Computed values

Calculations on the (111) facet of rock salt holmium monosulfide (outermost layer a half-occupied layer of S, subsurface Ho) with r2SCAN yield an out-of-plane displacement of outer sulfur atoms (positive away from the slab centre) of -0.07 angstrom.

With r2SCAN, we obtain for the (211) facet of yttrium gold antimonide Y$_3$Au$_3$Sb$_4$ [I-43d, #220] (outermost layer Au, subsurface Sb, from the bulk band edges) an ionization potential of 5.18 eV.

With r2SCAN, we obtain for the (100) surface of BaCr(PO4)2 [C2/m] (ending in O over O) an out-of-plane displacement of outer oxygen atoms (positive away from the slab centre) of -0.73 angstrom.

Calculations on interstitial Al in GaAl3O6 [P-1] (in the growth that favours it most) with r2SCAN with HSE06 band edges (remark: further charges may be stable) yield a defect formation energy at the valence band maximum (q = +3) of -4.76 eV, a defect formation energy at the valence band maximum (q = +2) of -0.71 eV and a defect formation energy at the valence band maximum (q = +1) of 3.10 eV.

With HSE06, we obtain for Mg on C's site next to interstitial C in C [Fd-3m] a binding energy E$_b$ (positive = bound) for (Mg$_\text{C}$–C$_\text{i}$)[-1] formed from Mg$_\text{C}$[-1] + C$_\text{i}$[0] of 4.24 eV and a binding energy E$_b$ (positive = bound) for (Mg$_\text{C}$–C$_\text{i}$)[-2] formed from Mg$_\text{C}$[-2] + C$_\text{i}$[0] of 2.69 eV.

With r2SCAN+rVV10 with HSE06 band edges, we obtain for a N atom occupying a Se lattice site in cesium cadmium tin selenide Cs$_2$CdSn$_3$Se$_8$ [P2$_1$2$_1$2$_1$, #19] (4a site at (0.02, 0.11, 0.74)) (remark: further charges may be stable) a number of unpaired electrons per defect of charge 0 of 1 and a number of unpaired electrons per defect of charge -1 of 0.00.

Calculations on the barium magnesium bismuth iodide BaMgBiI [R-3m, #166] with r2SCAN+rVV10 yield a layer exfoliation energy of 10.4 meV/Å^2, an exfoliation energy per atom of 27 meV/atom and a monolayer E$_{vac}$ − E$_{VBM}$ of 5.35 eV.

With r2SCAN+U, we obtain for a random substitutional alloy of V$_{0.125}$Ti$_{0.875}$O$_2$ [P4$_2$/mnm, #136] (remark: The cell didn't keep the structure that is given, since the atoms of one kind of site moved 0.10 Å together, so its values are those of a distorted form) a mixing energy of 4.7 meV/atom, an Ω (regular solution model) of 0.128 eV per shared site, a net spin magnetization of 0.04 Bohr magnetons per atom, a volumetric mass density of 4.28 g/cm³ and a unit-cell volume increase over the Vegard value of 0.0 %.

Calculations on an O interstitial in SrWO$_4$ (strontium tungsten oxide) [P4/nbm, #125] with r2SCAN with HSE06 band edges (remark: further charges may be stable) yield an E$_{ZPL}$ (electron capture, initial charge -1) of 2.68 eV, a Franck-Condon shift d$_{FC}$ for capture of an electron by a center of charge -1 of 1.59 eV, an average phonon energy for electron capture in charge state -1 of 59 meV, a lower bound on the HR factor for electron capture at charge -1 of 26.9, a classical barrier for electron capture by multiphonon emission at a center of charge -1 of 0.19 eV and a peak emission energy E$_{em}$ for electron capture at charge -1 (if radiative) of 1.09 eV.

With r2SCAN with HSE06 band edges, we obtain for a vanadium atom occupying a Nb lattice site in double perovskite strontium aluminum niobate a ZPL for capture of a valence-band hole (initial charge state -1) of 2.75 eV, a relaxation energy E$_{rel}$ (hole capture, initial charge -1) of 0.88 eV, an average phonon energy for hole capture in charge state -1 of 77 meV, a lower limit of the Huang-Rhys parameter for hole capture at q = -1 of 11.4, a classical barrier for nonradiative hole capture in charge state -1 of 0.99 eV and a PL peak position for radiative hole capture by the -1 charge state of 1.87 eV.

With r2SCAN, we obtain for the (001) surface of CePtAl2 [Cmcm] (ending in Al over CePt) an electron work function of 3.90 eV.

Calculations on a self-trapped electron polaron in calcium bismuth fluoride Ca$_5$Bi$_3$F [I4/mcm, #140] with r2SCAN+rVV10 (remark: no self-trapped carrier was found) yield an E$_{trap}$ of 0.00 eV.